Simulation summary

Within RPBE, a B monomer on Ru(10-10) (remark: not checked against measurements; the program warned about an electronic state; the slab's magnetism may be an artefact) is found to have an adatom binding energy relative to the free atom (negative = bound) of -6.145 eV.